Simulation summary

Calculations on a Zn atom (bonded to 4 O; 3.05 Å from the defect) at an O vacancy holding two H (charge +2; as one H on metal and a hydroxyl; the missing O was bonded to 1 Ga and 3 Zn; nearest metals Ga at 1.7 Å, Zn at 2.1 Å, Zn at 2.1 Å, Zn at 2.3 Å and Zn at 3.4 Å) in amorphous ternary oxide containing gallium and zinc in a mole ratio of 1 to 5 with r2SCAN meta-GGA (remark: not checked against measurements; a learned potential made the glass; without the cell's charged background, about 0.2 eV higher per unit of positive charge; with the core hole its sign may differ) yield an initial-state Zn 1s binding-energy shift (relative to its element's mean in the defect-free film) of 0.28 eV and an initial-state Zn 1s binding-energy shift (relative to the same atom without the defect) of 0.22 eV.

With r2SCAN meta-GGA, we obtain for a Zn atom (bonded to 4 O; 2.32 Å from the defect) at an O vacancy (charge +2; the missing O was bonded to 1 In and 2 Zn; nearest metals In at 2.1 Å, Zn at 2.3 Å, Zn at 2.4 Å, Zn at 3.1 Å and Zn at 3.1 Å) in amorphous In-Zn oxide (In:Zn = 1:5) (remark: not checked against measurements; a learned potential made the glass; without the cell's charged background, about 0.2 eV higher per unit of positive charge; with the core hole its sign may differ) an initial-state Zn 1s binding-energy shift (relative to its element's mean in the defect-free film) of -0.28 eV and an initial-state Zn 1s binding-energy shift (relative to the same atom without the defect) of -0.02 eV.

Calculations on a Zn atom (bonded to 4 O; 3.41 Å from the defect) at interstitial H (charge -1; as H on metal; nearest metals Zn at 1.7 Å, In at 2.0 Å, Zn at 2.7 Å, In at 2.8 Å and Zn at 2.9 Å) in amorphous ternary oxide containing indium and zinc in a mole ratio of 1 to 2 with r2SCAN meta-GGA (remark: not checked against measurements; a learned potential made the glass; usually not the lowest form at this charge; includes a lasting rearrangement of the glass; without the cell's charged background, about 0.2 eV higher per unit of positive charge; with the core hole its sign may differ) yield an initial-state Zn 1s binding-energy shift (relative to its element's mean in the defect-free film) of -0.28 eV and an initial-state Zn 1s binding-energy shift (relative to the same atom without the defect) of -0.19 eV.

With r2SCAN meta-GGA, we obtain for a Zn atom (bonded to 4 O; 3.93 Å from the defect) at an O vacancy holding one H (charge -1; as H on metal; the missing O was bonded to 2 In and 2 Zn; nearest metals In at 1.6 Å, In at 2.0 Å, Zn at 2.1 Å, Zn at 3.2 Å and Zn at 3.5 Å) in non-crystalline In–Ga–Zn oxide with [In]:[Ga]:[Zn] = 5:1:3 (remark: not checked against measurements; a learned potential made the glass; metals trap two of the electrons, and in HSE06 such forms are almost never as stable as charge +1; without the cell's charged background, about 0.2 eV higher per unit of positive charge; with the core hole its sign may differ) an initial-state Zn 1s binding-energy shift (relative to its element's mean in the defect-free film) of 0.16 eV and an initial-state Zn 1s binding-energy shift (relative to the same atom without the defect) of -0.05 eV.

With r2SCAN meta-GGA, we obtain for a Zn atom (bonded to 5 O; to 4 O without the defect; 2.50 Å from the defect) at interstitial H (charge +1; as a hydroxyl; nearest metals Zn at 2.5 Å, Ga at 2.5 Å, Zn at 2.5 Å, Zn at 2.6 Å and Ga at 2.8 Å) in amorphous ternary oxide containing gallium and zinc in a mole ratio of 1 to 1 (remark: not checked against measurements; a learned potential made the glass; includes a lasting rearrangement of the glass; without the cell's charged background, about 0.2 eV higher per unit of positive charge; with the core hole its sign may differ) an initial-state Zn 1s binding-energy shift (relative to its element's mean in the defect-free film) of 0.32 eV and an initial-state Zn 1s binding-energy shift (relative to the same atom without the defect) of 0.28 eV.

With r2SCAN meta-GGA, we obtain for a Zn atom (bonded to 4 O; 2.88 Å from the defect) at interstitial H (charge -1; as a hydroxyl; nearest metals Zn at 2.4 Å, Zn at 2.4 Å, Zn at 2.7 Å, Zn at 2.8 Å and Zn at 2.9 Å) in amorphous ternary oxide containing indium and zinc in a mole ratio of 1 to 3 (remark: not checked against measurements; a learned potential made the glass; it may ionize in a larger cell; metals trap two of the electrons, and in HSE06 such forms are almost never as stable as charge +1; includes a lasting rearrangement of the glass; without the cell's charged background, about 0.2 eV higher per unit of positive charge; with the core hole its sign may differ) an initial-state Zn 1s binding-energy shift (relative to its element's mean in the defect-free film) of 0.04 eV and an initial-state Zn 1s binding-energy shift (relative to the same atom without the defect) of -0.22 eV.

Calculations on a Zn atom (bonded to 4 O; 2.62 Å from the defect) at interstitial H (charge -1; as a hydroxyl; nearest metals Zn at 2.5 Å, Zn at 2.6 Å, In at 2.7 Å, In at 2.8 Å and In at 3.1 Å) in non-crystalline In–Ga–Zn oxide with [In]:[Ga]:[Zn] = 1:3:6 with r2SCAN meta-GGA (remark: not checked against measurements; a learned potential made the glass; metals trap two of the electrons, and in HSE06 such forms are almost never as stable as charge +1; without the cell's charged background, about 0.2 eV higher per unit of positive charge; with the core hole its sign may differ) yield an initial-state Zn 1s binding-energy shift (relative to its element's mean in the defect-free film) of -0.16 eV and an initial-state Zn 1s binding-energy shift (relative to the same atom without the defect) of 0.16 eV.

Calculations on a Zn atom (bonded to 4 O; 3.33 Å from the defect) at an O vacancy with one H 2.0 Å away (charge -1; as H on metal; the missing O was bonded to 3 In and 1 Zn; the metals nearest to the vacant site are Zn at 1.5 Å, In at 2.0 Å, In at 2.3 Å, In at 2.8 Å and In at 3.0 Å) in amorphous ternary oxide containing indium and zinc in a mole ratio of 1 to 1 with r2SCAN meta-GGA (remark: not checked against measurements; a learned potential made the glass; it may ionize in a larger cell; metals trap two of the electrons, and in HSE06 such forms are almost never as stable as charge +1; without the cell's charged background, about 0.2 eV higher per unit of positive charge; with the core hole its sign may differ) yield an initial-state Zn 1s binding-energy shift (relative to its element's mean in the defect-free film) of 0.16 eV and an initial-state Zn 1s binding-energy shift (relative to the same atom without the defect) of -0.05 eV.

With r2SCAN meta-GGA, we obtain for a Zn atom (bonded to 3 O; 2.55 Å from the defect) at interstitial H (charge -1; as a hydroxyl; nearest metals Zn at 2.5 Å, Zn at 2.6 Å, Ga at 2.6 Å, Zn at 2.7 Å and Zn at 3.0 Å) in non-crystalline In–Ga–Zn oxide with [In]:[Ga]:[Zn] = 5:1:6 (remark: not checked against measurements; a learned potential made the glass; it may ionize in a larger cell; metals trap two of the electrons, and in HSE06 such forms are almost never as stable as charge +1; includes a lasting rearrangement of the glass; without the cell's charged background, about 0.2 eV higher per unit of positive charge; with the core hole its sign may differ) an initial-state Zn 1s binding-energy shift (relative to its element's mean in the defect-free film) of 0.62 eV and an initial-state Zn 1s binding-energy shift (relative to the same atom without the defect) of -0.22 eV.

Calculations on a Zn atom (bonded to 4 O; 3.68 Å from the defect) at an O vacancy holding one H (charge -1; as H on metal; the missing O was bonded to 3 Ga; nearest metals Ga at 1.5 Å, Ga at 1.9 Å, Ga at 2.0 Å, Zn at 2.5 Å and Zn at 3.4 Å) in amorphous ternary oxide containing gallium and zinc in a mole ratio of 1 to 2 with r2SCAN meta-GGA (remark: not checked against measurements; a learned potential made the glass; it may ionize in a larger cell; metals trap two of the electrons, and in HSE06 such forms are almost never as stable as charge +1; without the cell's charged background, about 0.2 eV higher per unit of positive charge; with the core hole its sign may differ) yield an initial-state Zn 1s binding-energy shift (relative to its element's mean in the defect-free film) of -0.25 eV and an initial-state Zn 1s binding-energy shift (relative to the same atom without the defect) of -0.06 eV.

With r2SCAN meta-GGA, we obtain for a Zn atom (bonded to 4 O; 2.91 Å from the defect) at interstitial H (charge -1; as a hydroxyl; nearest metals Zn at 2.3 Å, Zn at 2.4 Å, Ga at 2.7 Å, Zn at 2.9 Å and Ga at 3.0 Å) in amorphous In-Ga-Zn oxide (In:Ga:Zn = 2:1:3) (remark: not checked against measurements; a learned potential made the glass; it may ionize in a larger cell; metals trap two of the electrons, and in HSE06 such forms are almost never as stable as charge +1; without the cell's charged background, about 0.2 eV higher per unit of positive charge; with the core hole its sign may differ) an initial-state Zn 1s binding-energy shift (relative to its element's mean in the defect-free film) of -0.51 eV and an initial-state Zn 1s binding-energy shift (relative to the same atom without the defect) of -0.09 eV.